An O atom (neighbours Zn at 1.99 Å (which has 4 O), In at 2.03 Å (5 O), In at 2.09 Å (6 O), In at 2.23 Å (6 O)) in amorphous In-Zn mixed oxide with a molar In-to-Zn ratio of 2:1 (quenched sample no. 6, free of defects, convolved with a 1 eV broadening function, energies calibrated on the observed peak of ZnO) was studied in r²SCAN with a full core hole (remark: such values missed their lab check; a learned potential made the glass), where its E_onset (O K-edge, σ = 0.25 Mb) equals 532.02 eV, its centre of gravity of the oxygen K-edge X-ray absorption spectrum over 528–548 eV equals 538.71 eV, its O K-edge XAS peak position (1st of 3 peaks) equals 534.0 eV, its O K-edge XAS peak position (peak 2 of 3) equals 536.5 eV and its O K-edge XANES peak position (peak 3 of 3) equals 539.6 eV.
Within r²SCAN with a full core hole, an O atom (neighbours Ga at 1.83 Å (which has 4 O), Ga at 1.90 Å (4 O), Zn at 1.98 Å (4 O); 3.75 Å from the defect) at an O vacancy (charge 0; the missing O was bonded to 2 Ga and 2 Zn; nearest metals Ga at 1.2 Å, Ga at 1.6 Å, Zn at 2.4 Å, Zn at 2.4 Å and Zn at 3.4 Å) in amorphous Ga-Zn oxide (Ga:Zn = 1:1) (1 eV broadening, energy scale calibrated to ZnO's measured peak) (remark: such values missed their lab check; a learned potential made the glass) is found to have an E_onset (O K-edge, σ = 0.25 Mb) of 532.24 eV, a centre of gravity of the oxygen K-edge X-ray absorption spectrum over 528–548 eV of 538.87 eV, an O K-edge XAS peak position (1st of 3 peaks) of 536.2 eV, an O K-edge XAS peak position (peak 2 of 3) of 538.1 eV and an O K-edge XANES peak position (peak 3 of 3) of 543.4 eV.
Within r²SCAN with a full core hole, an O atom (neighbours Ga at 1.81 Å (which has 4 O), Ga at 1.91 Å (5 O), Zn at 1.99 Å (4 O)) in amorphous Ga-Zn mixed oxide with a molar Ga-to-Zn ratio of 2:1 (quenched sample no. 4, free of defects, convolved with a 1 eV broadening function, energies calibrated on the observed peak of ZnO) (remark: such values missed their lab check; a learned potential made the glass) is found to have an E_onset (O K-edge, σ = 0.25 Mb) of 532.52 eV, a centre of gravity of the oxygen K-edge X-ray absorption spectrum over 528–548 eV of 538.91 eV, an O K-edge XAS peak position (1st of 4 peaks) of 534.4 eV, an O K-edge XAS peak position (peak 2 of 4) of 535.8 eV, an O K-edge XANES peak position (peak 3 of 4) of 538.1 eV and a X-ray absorption peak energy Ep (O K edge, 4th of 4 peaks) of 543.7 eV.
Within LAK with a full core hole on r²SCAN geometries, an O atom (neighbours In at 2.05 Å (which has 5 O), In at 2.10 Å (5 O), In at 2.11 Å (6 O)) in a-In–Ga–Zn–O with cation ratio In:Ga:Zn = 10:1:1 (quenched sample no. 5, free of defects, convolved with a 1 eV broadening function, energies calibrated on the observed peak of ZnO) (remark: such values missed their lab check; a learned potential made the glass) is found to have an E_onset (O K-edge, σ = 0.25 Mb) of 531.37 eV, a centre of gravity of the oxygen K-edge X-ray absorption spectrum over 528–548 eV of 537.98 eV, an O K-edge XAS peak position (1st of 4 peaks) of 534.7 eV, an O K-edge XAS peak position (peak 2 of 4) of 537.5 eV, an O K-edge XANES peak position (peak 3 of 4) of 540.2 eV and a X-ray absorption peak energy Ep (O K edge, 4th of 4 peaks) of 544.3 eV.